Calculated properties

| compound | symmetry | method | result |
|---|---|---|---|
| 9 um 2H-Al3GaN4 with 2E15/cm3 doping | - | Quantum ESPRESSO (PBE) | electrical breakdown voltage 3020 V; critical electric field strength Ecr 3.55 MV/cm; base-10 logarithm of the tunnel current density at breakdown -8.33 A/cm²; field giving 10⁴ impact ionizations per electron per centimeter 5.21 MV/cm; drift velocity of electrons at the breakdown electric field 1.02 10⁷ cm/s |
| orthorhombic Ni4Si3 | Immm | r2SCAN | formation energy per atom -0.39 eV per atom |
| cubic Ca4P6N12Te | I-43m | r2SCAN | cell volume per atom 14.7 Å³/atom |
| cubic calcium indium oxide | Fd-3m | G₀W₀@r2SCAN | theoretical difference between the direct and fundamental G0W0 band gaps without excitonic effects 0.00 eV |